Relaxed structures from a DFT study of randomly placed Ru atoms on Hf sites in HfN (Fm-3m); 12.0 per 100 lattice sites, or 24% of the Hf sites

They can include metastable forms, forms that only their symmetry keeps from distorting, and reference structures, such as a clean host or a free molecule. Many lattices were held, and may come from another functional. Learned potentials proposed many of the starting structures, and made any amorphous part.

A periodic cell (79 Hf, 104 N and 25 Ru atoms), relaxed in PBEsol with the lattice free:
208
Lattice="6.6831 -8.8988 6.7346 -11.2083 -6.7114 0.02 4.4464 -6.6169 -11.1387" pbc="T T T"
Hf 2.072 -6.544 -9.051
N -4.467 -11.075 -9.034
N -4.588 -15.572 -8.947
Hf -4.464 -13.3 -8.892
Hf -0.119 -13.335 -8.888
Hf 4.473 -8.853 -8.87
N -2.261 -8.823 -8.856
N 2.181 -8.809 -8.95
N 4.375 -6.672 -8.941
Hf -2.306 -11.111 -8.77
N -0.055 -11.062 -8.845
Hf 2.113 -11.039 -8.803
Hf -0.097 -8.852 -8.797
N -2.318 -13.366 -8.683
N -2.3 -15.657 -6.955
Ru -4.872 -11.608 -6.836
Ru 2.322 -8.885 -6.766
Ru -2.215 -17.848 -6.712
N -0.088 -13.392 -6.657
Hf 2.141 -13.305 -6.705
N 4.523 -13.262 -6.745
N -6.918 -11.099 -6.661
N 2.324 -11.073 -6.652
Hf 4.535 -11.097 -6.661
N -4.502 -8.884 -6.661
N 4.554 -8.908 -6.686
N 2.194 -6.666 -6.718
Hf 4.406 -6.694 -6.668
Hf 2.199 -4.429 -6.698
N -0.004 -17.777 -6.643
Hf -0.23 -15.622 -6.617
N 2.187 -15.526 -6.632
N -4.478 -13.597 -6.642
Hf -2.334 -13.153 -6.568
Ru 0.09 -11.171 -6.631
N 6.767 -11.163 -6.619
N -1.998 -11.014 -6.575
N 0.024 -8.875 -6.624
Hf -2.368 -8.835 -6.605
Hf -0.07 -6.61 -6.583
Hf -4.305 -15.727 -6.521
Hf 6.738 -13.237 -6.114
Ru 3.999 -13.35 -4.642
N 1.979 -13.277 -4.603
Hf 2.318 -20.072 -4.471
N -2.354 -18.097 -4.523
N 0.093 -15.568 -4.452
Hf -4.447 -13.271 -4.479
Hf -0.191 -13.337 -4.459
Hf -6.71 -11.153 -4.509
N -0.092 -11.076 -4.465
Hf 2.158 -11.121 -4.47
N 4.418 -11.134 -4.47
N -6.751 -8.917 -4.541
Hf -4.448 -8.894 -4.492
Hf -0.07 -8.853 -4.474
N 2.207 -8.855 -4.531
Hf 4.419 -8.855 -4.494
N -4.657 -6.735 -4.483
N 0.283 -6.657 -4.455
Ru 2.372 -6.572 -4.497
N 0.076 -20.01 -4.408
Hf -0.171 -17.755 -4.408
N 2.201 -17.761 -4.42
Hf 4.48 -17.718 -4.396
N 8.842 -15.612 -4.424
N -4.589 -15.507 -4.446
Hf 2.196 -15.453 -4.383
Ru 9.051 -13.438 -4.433
N -2.315 -13.074 -4.395
Ru -2.299 -10.916 -4.398
N -2.249 -8.653 -4.428
N 4.575 -6.656 -4.41
Hf -0.089 -4.507 -4.363
N 2.222 -4.378 -4.429
N 4.428 -15.479 -4.329
N -4.529 -11.045 -4.307
Ru 6.702 -11.02 -4.323
N 6.647 -18.006 -4.207
Ru 6.52 -15.985 -4.173
N 6.944 -13.171 -4.076
Ru -2.35 -6.408 -4.064
Ru -1.898 -15.441 -4.014
Ru 1.864 -13.185 -2.654
Hf -2.36 -17.796 -2.356
Hf 4.447 -11.346 -2.36
Ru -0.171 -2.186 -2.406
Hf -4.502 -15.582 -2.257
N -6.75 -11.136 -2.293
Ru -6.538 -8.947 -2.287
N -0.02 -8.905 -2.254
N 4.445 -8.934 -2.265
N -6.751 -6.696 -2.332
Hf 0.017 -20.048 -2.172
N -0.076 -17.765 -2.194
Hf -2.322 -13.38 -2.199
N -4.529 -13.339 -2.206
N 9.058 -13.29 -2.221
Hf -4.547 -11.094 -2.155
N -2.282 -11.113 -2.158
Hf -0.009 -11.127 -2.189
N 6.68 -11.13 -2.164
N 2.277 -11.027 -2.231
N -8.59 -8.939 -2.233
N -4.358 -8.899 -2.236
Hf -2.216 -8.882 -2.229
Hf 2.2 -8.822 -2.238
Hf -4.617 -6.724 -2.227
Hf -0.027 -6.658 -2.246
Hf 4.451 -6.669 -2.219
N 2.242 -6.599 -2.209
Hf -2.293 -4.454 -2.181
N -0.002 -4.37 -2.175
Hf 2.282 -4.315 -2.179
Hf 2.232 -17.807 -2.12
N 2.231 -15.609 -2.131
Hf 0.035 -15.464 -2.128
N 6.616 -15.46 -2.054
Hf 4.359 -15.191 -2.136
N -0.149 -13.291 -2.097
N -2.278 -6.676 -2.059
N -2.311 -15.615 -2.023
Ru 6.899 -13.314 -1.966
N 4.872 -13.266 -1.727
N -6.837 -9.294 -0.224
Hf 2.164 -11.438 -0.109
Ru -6.762 -11.34 -0.136
Ru -8.973 -8.948 -0.08
N -0.087 -2.213 -0.07
N -2.329 -17.835 0.043
Hf 0.052 -17.821 -0.004
N -4.567 -15.64 0.042
N -0.052 -15.589 0.034
N 2.524 -13.464 0.025
Ru -0.325 -13.142 0.042
Hf 6.628 -11.21 0.012
N 0.013 -11.051 0.022
N 4.422 -11.1 0.029
Hf 4.424 -8.962 -0.01
Hf -4.681 -8.875 -0.032
N -2.326 -8.943 0.007
N 2.221 -8.853 -0.033
Hf -0.012 -8.831 -0.013
N -9.081 -6.738 -0.016
N -4.41 -6.714 -0.044
N 0.034 -6.598 0.002
Hf 2.246 -6.581 0.046
Hf -4.608 -4.54 -0.05
N -2.242 -4.437 0.042
Hf 0.071 -4.374 0.032
N 2.31 -4.352 0.041
Hf -2.378 -2.239 -0.049
Hf -0.005 -0.037 -0.029
Hf -2.342 -15.552 0.088
Ru 2.275 -15.576 0.057
N 4.447 -15.488 0.128
N -2.491 -13.381 0.051
Hf -4.635 -13.327 0.063
Hf -2.213 -11.159 0.075
N -4.488 -11.117 0.05
N 4.408 -6.828 0.086
Hf -2.225 -6.69 0.074
N -6.717 -4.354 0.071
N 6.749 -13.355 0.208
Ru 4.599 -13.234 0.294
Ru -6.482 -6.479 0.488
Hf -6.9 -8.944 1.976
N 2.219 -11.234 2.078
Hf -0.099 -15.554 2.224
Hf 2.198 -13.48 2.171
N 6.632 -11.153 2.196
N -6.878 -11.138 2.184
Hf 2.16 -8.973 2.206
N -4.57 -8.938 2.244
Hf -2.238 -8.911 2.241
Hf 0.024 -6.66 2.205
N 2.205 -6.681 2.229
Ru 2.133 -4.457 2.198
Hf -4.556 -15.619 2.34
N -2.301 -15.616 2.328
N -4.595 -13.375 2.322
Hf -2.268 -13.391 2.281
N -0.015 -13.383 2.336
Hf 0.024 -11.196 2.269
Hf 4.388 -11.158 2.346
Hf -4.607 -11.14 2.259
N -2.306 -11.148 2.279
N -0.023 -8.912 2.293
N 4.391 -8.926 2.29
N -2.29 -6.646 2.271
Hf 4.337 -6.57 2.289
N -0.095 -4.431 2.257
Hf -2.352 -17.776 2.362
N 4.387 -13.298 2.428
N 2.221 -8.631 4.325
Ru 1.98 -10.667 4.415
N -4.578 -15.593 4.547
N -2.348 -13.408 4.498
N 2.179 -13.438 4.53
Hf -2.2 -11.164 4.491
N 4.09 -11.108 4.535
N -0.067 -11.027 4.488
N 4.425 -6.696 4.539
Hf -2.192 -15.719 4.585
Hf -4.616 -13.339 4.565
Ru -0.083 -13.195 4.617
Hf 4.35 -8.944 4.55
Hf 0.077 -8.793 4.597

A periodic cell (79 Hf, 104 N and 25 Ru atoms), relaxed in PBEsol with the lattice free:
208
Lattice="-11.1066 -0.0746 -6.8155 -4.2836 8.8877 8.922 4.4284 9.002 -8.964" pbc="T T T"
Ru -4.355 8.983 -13.697
N -6.602 8.787 -13.564
N -4.484 8.989 -11.537
Ru -4.503 11.298 -11.361
N -8.869 4.552 -11.317
Hf -8.812 6.741 -11.323
Hf -6.587 8.845 -11.285
N -6.653 11.065 -11.34
Hf -4.454 6.742 -11.24
Hf -2.408 8.998 -11.159
N -0.105 9.027 -11.175
N -8.761 13.31 -11.236
N -6.648 6.692 -11.082
Ru -2.171 6.753 -9.325
N -4.345 11.115 -9.186
N -6.567 13.256 -9.241
Hf -8.929 4.428 -9.126
N -6.664 8.844 -9.066
Hf -8.873 8.862 -9.079
Ru -4.528 9.053 -9.106
N -8.801 11.127 -9.109
Hf -6.55 11.078 -9.053
N -6.701 4.43 -9.023
N -8.838 6.627 -9.018
N -4.305 6.686 -9.049
Hf -0.242 8.984 -8.962
N 2.039 9.054 -8.97
Ru -2.257 11.33 -9.016
Hf -8.718 13.37 -8.996
Hf -6.467 6.614 -8.913
Ru 4.279 9.016 -8.901
N -2.376 9.263 -8.948
N -2.318 6.668 -7.288
N -4.509 4.527 -7.189
Hf -1.942 13.237 -6.991
N -6.623 10.967 -6.879
Hf -8.801 11.079 -6.87
Hf -4.377 11.134 -6.879
N -8.916 13.253 -6.871
N -4.033 13.31 -6.866
N -6.703 2.205 -6.768
N -8.916 4.39 -6.812
N -6.668 6.633 -6.777
Ru -4.436 6.682 -6.839
N 2.112 6.771 -6.772
Hf -6.469 8.813 -6.836
Hf -2.429 8.753 -6.772
N -8.818 8.856 -6.773
N -0.067 8.875 -6.771
Hf 2.219 8.932 -6.797
N -2.104 11.069 -6.814
Ru -8.849 15.446 -6.829
N -6.625 15.732 -6.8
Hf -8.91 2.138 -6.743
Hf -6.618 4.432 -6.703
Hf -2.44 4.578 -6.659
Hf -8.947 6.62 -6.657
Hf -0.193 6.684 -6.716
Ru 0.093 11.063 -6.735
N 2.297 11.222 -6.727
Ru -5.97 13.72 -6.665
N -10.945 15.708 -6.463
N -4.439 8.913 -6.337
Hf -8.79 13.434 -4.753
N -2.048 13.436 -4.805
N -11.08 9.011 -4.74
Hf -6.524 11.211 -4.708
N -10.985 13.351 -4.659
Hf -6.612 15.589 -4.67
Hf -10.964 1.964 -4.605
N -8.854 2.121 -4.563
N -11.078 4.084 -4.595
N -6.758 4.477 -4.558
Ru -8.934 4.707 -4.636
Hf -6.379 6.669 -4.625
N 0.128 6.736 -4.566
N -4.196 6.832 -4.627
N -6.629 8.943 -4.562
Hf -0.015 8.938 -4.564
N 2.239 9 -4.571
N -8.788 11.17 -4.575
N -4.341 11.202 -4.595
Hf -4.277 13.444 -4.571
N -8.853 15.626 -4.613
N -4.52 2.016 -4.489
Hf -6.705 2.285 -4.497
Hf 0.019 4.461 -4.524
N -2.214 4.616 -4.48
N -8.64 6.769 -4.504
Ru -1.975 6.83 -4.501
Hf -8.873 8.956 -4.519
N -2.246 8.954 -4.54
Hf -11.062 11.095 -4.462
N 0.052 11.177 -4.496
Hf 2.231 11.194 -4.54
Hf -2.146 11.257 -4.52
N -6.619 13.363 -4.485
Hf 0.101 13.45 -4.507
N -4.296 15.642 -4.547
Ru -4.275 3.986 -4.383
Ru -10.652 7.016 -4.392
Ru -11.015 15.583 -4.42
Ru -4.438 8.984 -4.314
Hf -10.953 4.306 -2.5
N -8.762 13.41 -2.531
Ru -0.14 15.475 -2.502
N -6.566 15.681 -2.529
N -8.78 4.467 -2.392
Hf -6.545 4.463 -2.424
Hf -13.138 6.519 -2.427
Hf -8.893 6.698 -2.368
Hf -4.263 6.662 -2.425
Hf -0.041 6.652 -2.37
N -6.535 11.164 -2.355
Hf -10.943 13.426 -2.372
N -6.73 2.232 -2.276
Hf -4.484 2.3 -2.255
Hf 0.016 2.263 -2.263
Hf -2.23 4.506 -2.309
N -6.533 6.69 -2.347
Hf -2.167 8.828 -2.319
N -8.607 8.903 -2.308
Hf -6.478 8.918 -2.341
N 0.044 8.932 -2.303
N -2.13 10.956 -2.338
Hf -8.714 11.199 -2.256
Hf -4.345 11.181 -2.332
N -10.916 11.356 -2.346
N -4.468 13.425 -2.319
N 0.223 13.413 -2.331
Hf -4.371 15.605 -2.295
N -2.207 15.714 -2.327
N -2.244 2.272 -2.171
N -0.009 4.455 -2.196
N -11.022 6.407 -2.173
Hf 0.031 11.219 -2.248
Hf -6.631 13.448 -2.197
N -4.399 4.507 -2.102
N -2.171 6.674 -2.063
N -4.334 8.926 -2.115
Ru -10.666 9.383 -2.101
Ru -2.394 12.935 -2.081
Ru -13.181 10.463 -1.99
Ru -8.751 13.308 -0.304
N -6.575 4.487 -0.191
N 0.011 6.652 -0.243
Hf 0.055 13.658 -0.17
Hf -1.985 15.727 -0.175
Hf -8.799 4.334 -0.078
N -13.22 6.529 -0.115
N -8.73 6.629 -0.116
Hf -6.483 6.598 -0.093
N -4.29 6.725 -0.121
Hf -13.273 8.693 -0.073
N -6.561 8.731 -0.077
Hf -8.799 8.877 -0.094
Ru -6.534 10.944 -0.057
Hf -11.033 11.079 -0.138
Hf -2.1 11.248 -0.1
Hf -4.443 13.444 -0.069
N -4.262 15.669 -0.073
N -0.048 2.297 0.001
Ru -4.415 4.573 0.043
Hf -10.995 6.514 0.026
N -11.034 8.754 0.043
Hf 0.016 8.792 -0.022
Hf -4.352 8.97 0.024
N -2.151 9.027 -0.011
N -8.73 11.123 -0.042
N -4.334 11.156 -0.034
N 0.057 11.207 -0.031
N -6.59 13.005 -0.045
N -2.126 13.512 0.046
N -4.497 2.297 0.073
Hf -2.317 2.284 0.082
Ru -2.129 6.824 0.064
N -13.194 11.09 0.056
N -2.239 4.594 0.151
Hf -0.056 4.576 0.172
Hf -4.116 6.502 2.03
Hf -8.675 6.601 2.149
N -6.449 6.618 2.114
N -13.369 8.651 2.122
N -8.788 8.874 2.148
N -2.125 11.247 2.058
N -4.182 4.27 2.185
N -1.897 6.649 2.209
Hf -11.023 8.865 2.215
Hf -6.527 8.938 2.181
N -4.286 8.853 2.197
Hf -8.724 11.174 2.196
N -6.547 11.197 2.187
N -4.394 13.42 2.153
Hf -2.096 13.439 2.241
Ru -2.09 4.49 2.344
Hf -2.074 8.95 2.301
Hf -4.329 11.202 2.253
N -4.265 6.635 4.187
Hf -8.743 8.812 4.408
N -10.94 8.858 4.437
N -6.537 8.856 4.431
Hf -4.316 8.875 4.416
N -4.386 11.141 4.435
Hf -6.452 6.571 4.459
N -2.176 8.613 4.458
Hf -6.573 11.112 4.491
N -4.35 8.847 6.744
Hf -6.487 8.916 6.691
